First-principles data

r2SCAN gives Pd8TeS in P-4 (-1.6% biaxial strain in the (001) plane) a V/N of 16 Å³ per atom. r2SCAN predicts that orthorhombic Mg$_{4}$YSc$_{3}$Ir$_{2}$ in Amm2 ((010) plane strained biaxially by -1.5%) has a strain component in the direction normal to (010) of 1.684 %.